DFT-r2SCAN predicts that Br₃Ca₃P [Pm-3m] ([001] axis strained uniaxially by -1%) has an energy relative to the unstrained cell of 0.847 meV/atom and a uniaxial stress, positive in tension of -0.959 GPa.

PET-OMat-S (machine-learned potential) gives InTaO4 [Cmmm] (+3% shear strain between [010] and [100]) an energy relative to the unstrained cell of 1.047 meV/atom and a shear stress of 0.938 GPa.

CHGNet 0.3.0+D3(BJ) (machine-learned potential) predicts that chalcopyrite AlGaN₂ (+1.6% biaxial strain parallel to (100)) has an energy relative to the unstrained cell of 2.660 meV/atom and a mean in-plane stress, positive in tension of 2.229 GPa.

DFT-r2SCAN predicts that β-tellurium(VI) oxide ([0001] axis strained uniaxially by -1.6%) has an energy relative to the unstrained cell of 2.036 meV/atom and a uniaxial stress, positive in tension of -3.420 GPa.

DFT (LDA) gives Al₂InP₃ [I-4m2] ([001] axis strained uniaxially by +3%) an energy relative to the unstrained cell of 4.640 meV/atom and a uniaxial stress, positive in tension of 2.361 GPa.

PET-OMat-S (machine-learned potential) gives Pb4Cd2S3Se3 [C2/m] (+0.75% uniaxial strain along [010]) an energy relative to the unstrained cell of 0.274 meV/atom and a uniaxial stress, positive in tension of 0.448 GPa.

DFT-r2SCAN gives rock-salt CaO [Fm-3m] (+1% biaxial strain in the (110) plane) an energy relative to the unstrained cell of 1.922 meV/atom and a mean in-plane stress, positive in tension of 2.449 GPa.

DFT-r2SCAN predicts that GeSi₃ [Pmma] ([100] axis strained uniaxially by +1%) has an energy relative to the unstrained cell of 1.014 meV/atom and a uniaxial stress, positive in tension of 1.636 GPa.

PET-MAD-S 1.6 (machine-learned potential) predicts that C₆NbTi₅ [P-3m1] (+3% uniaxial deformation along [0001], cell otherwise fixed) has an energy relative to the unstrained cell of 12.93 meV/atom and a uniaxial stress, positive in tension of 13.26 GPa.

OFR2 predicts that Bi₂Na₂O₂SSe [P4mm] ([001] axis strained uniaxially by -0.75%) has an energy relative to the unstrained cell of 0.427 meV/atom and a uniaxial stress, positive in tension of -0.556 GPa.

DFT-PBEsol predicts that HgS₂Sn [P3m1] ([11-20] axis strained uniaxially by +0.5%) (remark: doubtful: it relaxed to a cell whose proportions differ from the given one's by over 8%) has an energy relative to the unstrained cell of 0.142 meV/atom and a uniaxial stress, positive in tension of 0.343 GPa.

CHGNet 0.3.0 (machine-learned potential) predicts that α-NaFeO2-type HfN₂Sr (-2% biaxial strain parallel to (0001)) has an energy relative to the unstrained cell of 10.15 meV/atom and a mean in-plane stress, positive in tension of -5.909 GPa.

DFT-r2SCAN gives HgSSeZn [P3m1] (+3% biaxial strain parallel to (0001)) an energy relative to the unstrained cell of 12.30 meV/atom and a mean in-plane stress, positive in tension of 2.629 GPa.

DFT-PBEsol gives La₂MgO₆Si [I4/m] (-1.2% biaxial strain parallel to (001)) an energy relative to the unstrained cell of 3.615 meV/atom and a mean in-plane stress, positive in tension of -4.506 GPa.

PET-OMat-S (machine-learned potential) predicts that TaPd2Al [P4/mmm] (+1% biaxial strain in the (001) plane) has an energy relative to the unstrained cell of 2.267 meV/atom and a mean in-plane stress, positive in tension of 2.365 GPa.

DFT-PBEsol predicts that Cd₂Hg₃STe₄ [Cm] ([010] axis strained uniaxially by -2.4%) has an energy relative to the unstrained cell of 2.456 meV/atom and a uniaxial stress, positive in tension of -1.008 GPa.

PET-OMAD-S (machine-learned potential) predicts that cristobalite-type germanium oxide [P4₁2₁2] ([100] axis strained uniaxially by +0.75%) has an energy relative to the unstrained cell of 0.092 meV/atom and a uniaxial stress, positive in tension of 0.282 GPa.

r²SCAN+D3(BJ) predicts that I₂Sr₂Te [P-3m1] (+1% biaxial strain parallel to (0001)) has an energy relative to the unstrained cell of 0.957 meV/atom and a mean in-plane stress, positive in tension of 0.360 GPa.

DFT-r2SCAN predicts that Si [C2/m] (+4.5% biaxial strain in the (001) plane, other dimensions held) has an energy relative to the unstrained cell of 49.38 meV/atom and a mean in-plane stress, positive in tension of 7.679 GPa.

DFT-PBEsol predicts that CuI₂Rb₃ [Immm] (+1.5% biaxial strain parallel to (001)) has an energy relative to the unstrained cell of 1.020 meV/atom and a mean in-plane stress, positive in tension of 0.243 GPa.

DFT-PBEsol predicts that Mg₂SeTe₃Zn₂ [P-4m2] ([100]–[001] shear strain: +0.75%) has an energy relative to the unstrained cell of 0.092 meV/atom and a shear stress of 0.142 GPa.

DFT-r2SCAN gives Al₄GaP₅ [I-4] (-0.8% biaxial strain parallel to (001)) an energy relative to the unstrained cell of 1.203 meV/atom and a mean in-plane stress, positive in tension of -1.165 GPa.

MACE-MPA-0+D3(BJ) (machine-learned potential) predicts that cubic perovskite strontium metasilicate ([110] axis strained uniaxially by -1.5%) has an energy relative to the unstrained cell of 2.892 meV/atom and a uniaxial stress, positive in tension of -6.365 GPa.

SevenNet-l3i5+D3(BJ) (machine-learned potential) predicts that CdTe₃Zn₂ [Cc] (+1.5% biaxial strain parallel to (001)) has an energy relative to the unstrained cell of 3.561 meV/atom and a mean in-plane stress, positive in tension of 1.238 GPa.

MACE-MPA-0 (machine-learned potential) predicts that AlGa₂N₄Sc [Amm2] ([100] axis strained uniaxially by +0.75%) has an energy relative to the unstrained cell of 0.468 meV/atom and a uniaxial stress, positive in tension of 1.649 GPa.

MACE-MPA-0 (machine-learned potential) predicts that Co₃LaPd₂ [Cmmm] (-3% uniaxial deformation along [010], cell otherwise fixed) has an energy relative to the unstrained cell of 8.379 meV/atom and a uniaxial stress, positive in tension of -5.529 GPa.

OFR2 predicts that MgAl2O4 [Cmcm] (+1.5% uniaxial strain along [100]) has an energy relative to the unstrained cell of 2.576 meV/atom and a uniaxial stress, positive in tension of 6.739 GPa.

DFT (LDA) gives AlAs₂Ga₃P₂ [R3m] (+3% biaxial strain parallel to (11-20)) an energy relative to the unstrained cell of 19.86 meV/atom and a mean in-plane stress, positive in tension of 4.869 GPa.

DFT-r2SCAN predicts that AlBN₂ [P3m1] (+1% (0001) biaxial strain, out-of-plane dimension fixed) has an energy relative to the unstrained cell of 2.807 meV/atom and a mean in-plane stress, positive in tension of 5.928 GPa.

MS-B86bl predicts that Si₇Sn [P3m1] (+1.2% biaxial strain parallel to (0001)) has an energy relative to the unstrained cell of 3.478 meV/atom and a mean in-plane stress, positive in tension of 2.325 GPa.

MS1 gives AlBiO₃ [C2/m] (-1% biaxial strain parallel to (001)) an energy relative to the unstrained cell of 1.466 meV/atom and a mean in-plane stress, positive in tension of -1.610 GPa.

DFT-PBEsol gives Ba3HfZrTiO9 [P3m1] (+1% biaxial strain in the (0001) plane) an energy relative to the unstrained cell of 2.825 meV/atom and a mean in-plane stress, positive in tension of 3.247 GPa.